[HSE06] wurtzite AlN (space group P63mc), N on Al's site, charge +1, spin 1/2, about Cs symmetry, nucleus: Al with 4 N at 1.86 to 2.11 Å, 3.12 Å from the atom with the most spin (remark: the sign means little, as η is near 1): ²⁷Al CQ = 10.9 MHz, electric field gradient asymmetry parameter = 0.97